Calculated properties

At the PET-OMat-S (machine-learned potential) level, Rh4Cu2In2BC in I4/mmm shows a bulk modulus of 173 GPa.
According to GFN1-xTB (tight binding), WSeS in Imm2 (remark: doubtful: it relaxed to a cell whose proportions differ from the given one's by over 8%) has an atomic volume of 17.9 A^3/atom.